Compound  Space group  Case  Theory  Result
CaCd2Se3  Imm2  -  derived from AMSET without the carriers' screening of phonons (r2SCAN's bands fitted to HSE06's, with spin-orbit coupling), and from the phonons' Boltzmann equation (r2SCAN+rVV10)  figure of merit zT at 900 K and optimal electron doping, with κl scaled from its 300 K value 0.448
Ti2Ni2In  P42/mnm  (110) surface, no spin  r2SCAN  surface energy 1.9 J/m^2
Ca2Ge3O8  C2/m  -  r2SCAN+rVV10  lattice thermal conductivity κa at 300 K from r2SCAN BTE calculations 8.18 W/m·K; κ_lat,b (300 K, BTE, r2SCAN) 6.87 W/m·K; lattice thermal conductivity κL in the c direction at 300 K from the phonon BTE with the r2SCAN functional 11.32 W/m·K; r2SCAN BTE mean free path Λ50 at 50% thermal conductivity accumulation at 300 K 47.6 nm; isotropic average of the lattice thermal conductivity tensor at 300 K without isotopic disorder (phonon Boltzmann equation, r2SCAN meta-GGA) 8.63 W/m·K; four-phonon contribution to the total scattering rate of heat-carrying phonons at 300 K (BTE, r2SCAN) 5.1 %
Li2CrO4  Pmn21  -  r2SCAN  modulus of rigidity (G) 17 GPa; Young's modulus 43 GPa
ScRh6P4  P-6  (21-31) surface  r2SCAN  surface energy 1.6 J/m^2
Sc2O3  R-3c  -  strained cells' levels (r2SCAN, without spin-orbit coupling)  deformation potential constant for holes 3.0 eV
CsAsF4  P2_1  -  PBE0  high-frequency relative permittivity 2.04; lowest Γ-point optical vibrational wavenumber 26 1/cm; wavenumber of the highest vibrational mode at the Brillouin zone center with TO–LO splitting 667 1/cm
PtInGe  F-43m  -  r2SCAN  middle principal plasma frequency normalised by the highest 1; solar absorption efficiency of a flat surface 38 %; daylight transmittance at a film thickness of 200 nm 0.00 %; −ε1/ε2 at 555 nm 0.01; optical reflectivity at a wavelength of 555 nm 50 %; reflectivity difference ΔR between polarisations at λ = 555 nm 0 points
Cl  Cmce  -  rev-vdW-DF2  calculated E_gap 2.1 eV
Sc2O  I4_1/amd  -  PBEsol  bulk elastic modulus 120 GPa
zinc-blende Ge0.5Si0.5  -  temperature: 300, mass of: Si, mass: 72.6  Boltzmann equation in r2SCAN+rVV10, with Si's mass set to 72.6  r2SCAN Boltzmann-transport lattice thermal conductivity κ_lat at 300 K, averaged over x, y and z, with the mass of one element artificially changed 79.36 W/m·K; lattice thermal conductivity along the most conductive direction at 300 K (BTE, r2SCAN, atomic mass of one element changed) 79.36 W/m·K; κ_lat along the lowest-conductivity axis (T = 300 K, BTE, r²SCAN, mass of one atomic species changed) 79.36 W/m·K; κL,max/κL,min at 300 K (r²SCAN, BTE, mass of one element modified) 1.00; isotopically pure average lattice thermal conductivity at 300 K (r2SCAN, BTE, one element's mass changed) 87.81 W/m·K; mean fractional linewidth ⟨Γ/ω⟩ at T = 300 K from the phonon BTE (r2SCAN, one element assigned a different mass) 0.40 %
Cu4TiS4  I-42m  -  r2SCANh  cell volume per atom 17 A^3/atom